Al₂NP in R3̄m, Ge_P defect, 1 in 7
functional: PBE+D3(BJ)
D(E) averaged from about 0.4 eV below to about 0.4 eV above EF: 0.198 states/eV per atom